DFT results

* Ga2AlInSb4 (Pm): MACE-MPA-0 (machine-learned potential) energy of mixing from GaAlSb2 and GaInSb2 in the P3m1 structure -1.017 meV/atom